Computed values

* Sn2GeS6 in R-3, at 4 GPa: r2SCAN+rVV10 calculated band gap 1.2 eV
* tetradymite-type Bi₂Te₂Se, +1.5% [11̄00] uniaxial strain, lateral dimensions fixed: DD-r2SCANH calculated minimum direct band gap 0.627 eV [measured: unstrained Bi2Te2Se (R-3m): band gap = 0.3 eV]
* Mo₃Pt₅ in P4/mmm: PET-OMat-S (machine-learned potential) formation energy -0.3 eV atom⁻¹
* NbMo₃Se₂Te₆ in P3m1: rev-vdW-DF2 formation energy -0.4 eV atom⁻¹